First-principles data

r2SCAN+rVV10 gives Mn3S8Te (R-3m, No. 166) a Mn–S nearest-neighbor distance of 2.36 Å and a Te–S nearest-neighbor distance of 2.56 Å.
r²SCAN predicts that Au2CdCe (Fm-3m, No. 225) has an Au–Cd nearest-neighbor distance of 3.08 Å and a Ce–Au nearest-neighbor distance of 3.08 Å.
r²SCAN predicts that MgCo2RuC (P4/mmm) has a Co–C nearest-neighbor distance of 1.91 Å, a Ru–C nearest-neighbor distance of 2.00 Å and a Mg–Ru nearest-neighbor distance of 2.70 Å.
r²SCAN predicts that Mg3Zr12Ti (P4/mmm) has a Zr–Ti nearest-neighbor distance of 3.11 Å, a nearest-neighbour Zr–Zr distance of 3.11 Å and a Mg–Zr nearest-neighbor distance of 3.16 Å.
r²SCAN gives PdZr3 (Cmcm, No. 63) a Zr–Pd nearest-neighbor distance of 2.75 Å.
r²SCAN gives Ba5PdAu (C2/c) a Ba–Pd nearest-neighbor distance of 3.02 Å and a Ba–Au nearest-neighbor distance of 3.16 Å.
r²SCAN gives C2NbSc (R-3m, No. 166) a Nb–C nearest-neighbor distance of 2.23 Å and a Sc–C nearest-neighbor distance of 2.32 Å.
r2SCAN+rVV10 gives C10H8F2O2 (P1) a C–H nearest-neighbor distance of 1.08 Å, a C–F nearest-neighbor distance of 1.35 Å, a C–O nearest-neighbor distance of 1.35 Å and a nearest-neighbour C–C distance of 1.38 Å.